Compound & Space group & System & Functional & Result \\
\hline
cinnabar-type HgSe & - & H at an interstitial site ($\mathrm{H_{i}}$) & the study of a defect (r2SCAN+rVV10, against HSE06's band edges) & formation energy of the defect with the Fermi level at mid-gap, under growth conditions that favour it 1.16 eV; defect formation energy of interstitial hydrogen in the +1 charge state for E$_{F}$ at the top of the valence band 0.45 eV \\
GaSiAs & Cmc2$_{1}$, orthorhombic & H at an interstitial site ($\mathrm{H_{i}}$) & the study of a defect (r2SCAN+rVV10, against HSE06's band edges) & formation energy of the defect with the Fermi level at mid-gap, under growth conditions that favour it 1.70 eV \\
LiMg$_{2}$AlTe$_{4}$ & I-42m, tetragonal & antisite Li on the Mg sublattice ($\mathrm{Li_{Mg}}$) & the study of a defect (r2SCAN, against HSE06's band edges, with one trapped carrier's self-interaction removed) & formation energy of the defect with the Fermi level at mid-gap, under growth conditions that favour it -0.08 eV \\
Mg$_{2}$InGaI$_{6}$ & P2$_{1}$/m, monoclinic & Sb incorporated on the I sublattice ($\mathrm{Sb_{I}}$) & the study of a defect (r2SCAN+rVV10, against HSE06's band edges) & formation energy of the defect with the Fermi level at mid-gap, under growth conditions that favour it 1.98 eV \\
chalcopyrite CuGaTe$_{2}$ & - & H at an interstitial site ($\mathrm{H_{i}}$) & the study of a defect (r2SCAN+rVV10, against HSE06's band edges) & formation energy of the defect with the Fermi level at mid-gap, under growth conditions that favour it 1.91 eV \\
wurtzite AlAs & P63mc & Ge on As's site & the study of a defect (r2SCAN+rVV10, against HSE06's band edges) & formation energy of the defect with the Fermi level at mid-gap, under growth conditions that favour it 0.35 eV \\
AgCuWS$_{4}$ & I222, orthorhombic & H at an interstitial site ($\mathrm{H_{i}}$) & the study of a defect (r2SCAN+rVV10, against HSE06's band edges) & formation energy of the defect with the Fermi level at mid-gap, under growth conditions that favour it 1.73 eV \\
BeGeSi$_{2}$As$_{2}$ & Cmc2$_{1}$, orthorhombic & H at an interstitial site ($\mathrm{H_{i}}$) & the study of a defect (r2SCAN, against HSE06's band edges) & formation energy of the defect with the Fermi level at mid-gap, under growth conditions that favour it 1.69 eV \\
β-HfNBr & - & C incorporated on the N sublattice ($\mathrm{C_{N}}$) & the study of a defect (r2SCAN+rVV10, against HSE06's band edges) & formation energy of the defect with the Fermi level at mid-gap, under growth conditions that favour it 1.59 eV \\
Na$_{2}$PtO$_{2}$ & Immm, orthorhombic & N incorporated on the O sublattice ($\mathrm{N_{O}}$) & the study of a defect (r2SCAN, against HSE06's band edges) & formation energy of the defect with the Fermi level at mid-gap, under growth conditions that favour it 1.95 eV \\
two-layer pseudowollastonite (CaSiO3) & C2/c & N on O's site & the study of a defect (r2SCAN, against HSE06's band edges) & formation energy of the defect with the Fermi level at mid-gap, under growth conditions that favour it 1.45 eV \\
LiCd$_{2}$Zn$_{2}$AlS$_{6}$ & P1, triclinic & P incorporated on the S sublattice ($\mathrm{P_{S}}$) & the study of a defect (r2SCAN+rVV10, against HSE06's band edges, with one trapped carrier's self-interaction removed) & formation energy of the defect with the Fermi level at mid-gap, under growth conditions that favour it 0.85 eV \\